formula, space group, case, functional, remark, result
CoSbTe, P213, -, r2SCAN+rVV10, -, total magnetic moment per atom 0.00 μB/atom
beta-magnesium silicide, -, (111) surface, the study of adsorption in HSE06 (starting from r2SCAN's structures), at this coverage, HSE06-calculated hydrogen adsorption energy ΔE_H 0.96 eV
Ti4Zn3Ga, Pmmm, -, PBEsol, -, modulus of rigidity 50 GPa; Young's modulus 132 GPa
WReB, Fmmm, (131) surface, "BEEF-vdW, on RPBE's structures", -, "ΔE_ads of H* (DFT, BEEF-vdW) -0.50 eV; BEEF-vdW adsorption energy of CO -1.92 eV; BEEF-vdW adsorption energy difference E_ads(H) − E_ads(CO) 1.42 eV"
CuPtPSe2, Cmc21, -, r2SCAN, -, total magnetic moment per atom 0.00 μB/atom
Ho8NiCu8Pb7, Cm, non-spin-polarized, r2SCAN, -, mean atomic volume 21.4 Å3/atom
BaSrAs3, Pnna, (100) surface, r2SCAN+rVV10, -, surface energy 0.42 J/m2
CsBaFe4As4, Cmmm, -, r2SCAN, -, mean atomic volume 22.6 Å3/atom